DFT results

Compound & System & Functional & Remark & Result \\
\hline
reaction AlH(dmap)* → AlH* + dmap* on Al-terminated NiAl(100) & dmap: 1-dimethylamino-2-propoxide & r2SCAN+rVV10//rev-vdW-DF2 & this method puts whole depositions too far uphill & reaction energy (each species adsorbed separately) 0.02 eV \\
BH3* + F* → BH2* + HF* on Ir(211) predosed to 12.8 F per nm² & slab area 1.09 × 10⁻¹⁴ cm² per cell & r2SCAN+rVV10//rev-vdW-DF2 & not checked against measurements; the layer rearranges into a higher form than its reference, and a lower one may exist; a bond is so stretched that an adsorbate may be little more than its pieces; an adsorbed state may be short-lived & reaction energy (each species adsorbed separately) -1.63 eV \\
a-ZrSiO4 & reaction Si-O + NH3 → Si-NH2 + H-O of one molecule with one Si-O bond, at a typical Si–O–Si linkage of 120°, breaking bond 1.64 Å, target Si bonded to 4 O, leaving O to 2 Si & r2SCAN on r2SCAN+rVV10 geometries & the same calculation in r2SCAN+rVV10 missed its lab check on reaction energies; a learned potential made the glass; other bonds change too; the search is unsure in glasses with a metal & reaction energy (from the free gas and the empty glass, negative if favourable) 1.23 eV \\
otherwise clean Si0.5Ge0.5(001)-2×1, strained to the lattice of Si (−2.0%) & reaction BCl* → B* + Cl* (decomposition of an adsorbed fragment; the group's Cl moves to a surface Ge atom that is bonded to its site) bridging neighbouring atoms of two dimers in one row (Si and Si), 2.36 nm² cell & HSE06-D3(BJ)//r2SCAN+rVV10 & not checked against measurements; a state with two lone dangling bonds may have a lower, spin-polarized form; one random arrangement of the alloy; the reference surface relaxed to a lower form & reaction energy 0.58 eV \\
decomposition of AlH(CH3)2* to AlH(CH3)* + CH3* on Al-terminated RuAl(100) with an overlayer of 14.9 Al atoms nm⁻² & slab area 1.07 × 10⁻¹⁴ cm² per cell & r2SCAN+rVV10//rev-vdW-DF2 & this method puts whole depositions too far uphill; the layer is metastable & reaction energy (each species adsorbed separately) -0.27 eV \\
hydrogenated amorphous silicon carbide (SiC:H) with 42% H (modelled as Si40C44H60) & reaction Si-CH3 + H2S → Si-SH + CH4 of one molecule with one Si-CH3 bond, at one 1.85 Å bond picked for a low transition state, with the attacked Si bonded to 4 C, and the leaving C to 3 H and 1 Si at angles of 105°, 111° and 116° to the bond & rev-vdW-DF2 on r2SCAN+rVV10 geometries & the same calculation in r2SCAN+rVV10 missed its lab check on reaction energies; the glass is a bond-switching model & reaction energy (from the free gas and the empty glass, with the by-product removed to the gas, negative if favourable) -0.71 eV \\
the reaction Al(N(CH3)2)2* + CuI* → Al(N(CH3)2)2I* + Cu* on Al/Cu-terminated θ-CuAl2(101) & - & r2SCAN+rVV10//rev-vdW-DF2 & this method puts whole depositions too far uphill & reaction energy (each species adsorbed separately) -0.28 eV \\
Ge(111), with one H on each top Ge atom & etch step (*Ge)GeHCl2 + H(g) → *Ge• + GeH2Cl2(g) (H• breaking the last Ge-Ge back bond), 1.25 nm² cell & r2SCAN+rVV10 & not checked against measurements & reaction energy (from the separated reactants to the separated products, at the best site found) -0.83 eV \\
α-AlF3(01-12) at its fivefold site & ligand transfer F* + SiHCl(CH3)2 → Cl* + SiHF(CH3)2, which hands Cl to a top Al atom (originally bonded to 5 F), 1.92 nm² cell & ωB97M-V//r2SCAN+rVV10 & not checked against measurements; the ligand ends on another atom & reaction energy (from the most strongly bound state found to the separated products) 1.67 eV \\
the reaction CH3N(CH3)CHC(CH2)O* → CH3N(CH2)CHC(CH2)O* + H* on Ni/Si-terminated NiSi(010) (axes b < a < c) & - & rev-vdW-DF2 & not checked against measurements & reaction energy (each species adsorbed separately) -0.36 eV \\
I loss from SiH2I2* to give SiH2I* and I* on the Si-terminated (111) facet of CoSi2 already carrying 5.4 Co adatoms per nm² & slab area 1.12 × 10⁻¹⁴ cm² per cell & rev-vdW-DF2 & not checked against measurements; an adsorbed state may be short-lived; it may split as it lands & reaction energy (each species adsorbed separately) -1.40 eV \\
Ru(CH3C(O)CHC(CH2)O)(acac)2(ads) → Ru(acac)2(ads) + CH3C(O)CHC(CH2)O(ads) on Ru(10-11) & acac: acetylacetonate & rev-vdW-DF2 & this method puts whole depositions too far uphill; close to its periodic image, so may depend on the cell's size & reaction energy (each species adsorbed separately) -0.72 eV \\
surface reaction CH3CH(CH3)OH_ads → CH3CH(CH3)O_ads + H_ads on C54-type TiSi2(131) terminated by both Si and Ti atoms (axis convention a < b < c) & - & r2SCAN+rVV10//rev-vdW-DF2 & not checked against measurements & reaction energy (each species adsorbed separately) -0.65 eV \\
O-transfer step from adsorbed PtO(CH2CHCH2) to the Pt(111) surface, PtO(CH2CHCH2)* → Pt(CH2CHCH2)* + O* & - & rev-vdW-DF2 & this method puts whole depositions too far uphill & reaction energy (each species adsorbed separately) -0.51 eV \\
the reaction Si3H8* → SiH3SiHSiH3* + H* on Si-terminated tetragonal MoSi2(112) precovered with 6.5 Br per nm² & 1.24 nm² cell & RPBE//rev-vdW-DF2 & not checked against measurements; the surface itself rearranges; the layer rearranges into a higher form than its reference, and a lower one may exist; the layer has a lower arrangement that the search missed & reaction energy (each species adsorbed separately) 0.96 eV \\
the reaction CH2C(CH)CH2* → CH2C(C)CH2* + H* on Al/Cu-terminated η2-CuAl(001) (axes b < c < a) & - & RPBE//rev-vdW-DF2 & not checked against measurements & reaction energy (each species adsorbed separately) 0.70 eV \\
the reaction SiH4* + I* → SiH3* + HI* on Si-terminated Mo3Si(110) precovered with 5.9 I per nm² & 1.35 nm² cell & RPBE//rev-vdW-DF2 & not checked against measurements; an adsorbed state may be short-lived & reaction energy (each species adsorbed separately) 0.38 eV \\
surface reaction of adsorbed Si3H8 with adsorbed F, giving adsorbed SiH3SiH2SiH2 and HF, on Si-terminated tetragonal WSi2(112) carrying 14.5 pre-adsorbed F per nm² & slab area 1.24 × 10⁻¹⁴ cm² per cell & optB88-vdW//rev-vdW-DF2 & not checked against measurements; the surface itself rearranges; the layer rearranges into a lower form than its reference; the layer rearranges into a higher form than its reference, and a lower one may exist; the layer has a lower arrangement that the search missed; may include a further rebuilding of the surface & reaction energy (each species adsorbed separately) 0.12 eV \\
NH3* + F* → NH2* + HF* step on the (0001) surface of Ti5Si3 with mixed Si/Ti termination & - & rev-vdW-DF2 & not checked against measurements; the program warned about an electronic state & reaction energy (each species adsorbed separately) 1.74 eV \\
HCOOH(ads) → HCOO(ads) + H(ads) on Rh(211) at a CH2CHCH2 precoverage of 2.8 nm⁻² & slab area 1.07 × 10⁻¹⁴ cm² per cell & RPBE//rev-vdW-DF2 & not checked against measurements & reaction energy (each species adsorbed separately) -0.58 eV \\
clean AlN(10-10) surface & etch step SF4(g) → 2 F (each on 1 Al) + SF2 (on 1 N), with the surface's Al-N formed, and Al-N parted (SF4 breaking its S-F bond), simulation box with 0.93 nm² in-plane area & r2SCAN+rVV10 & not checked against measurements; crowded by its periodic images & reaction energy (from the separated reactants to the product) -6.06 eV \\
SiI2N(CH3)2* decomposition to N(CH3)2* and SiI2* over the Si-terminated (210) facet of HfSi (lattice parameters ordered b < c < a) & - & RPBE//rev-vdW-DF2 & not checked against measurements & reaction energy (each species adsorbed separately) 0.10 eV \\
otherwise clean GaN(10-10) with one Sc placed in the nearest top site of like kind that is not bonded to the site & reaction CH3* + H* → CH4(g) (recombinative desorption) at two bonded surface atoms (Ga-CH3 and N-H), slab model with a 1.32 nm² lateral cell & ωB97M-V//r2SCAN+rVV10 & not checked against measurements & reaction energy (to the separated products) 1.78 eV; reaction energy (to the adsorbed products, before desorption) 1.27 eV; desorption energy of the gaseous product 0.51 eV \\
α-quartz SiO2(10-10) with a vicinal silanol density of 7.6 nm⁻² & etch step (*O)3Si(OH) + HF(g) + NH3(g) → (*O)3SiF + H2O(g) + NH3(g) (HF replacing OH, with NH3 as the proton's relay), simulation box with 1.31 nm² in-plane area & HSE06-D3(BJ)//r2SCAN+rVV10 & not checked against measurements & reaction energy (from the separated reactants to the separated products) 0.06 eV; reaction energy (from the separated reactants to the adsorbed products, before desorption) -1.15 eV; desorption energy of both gaseous products 1.21 eV \\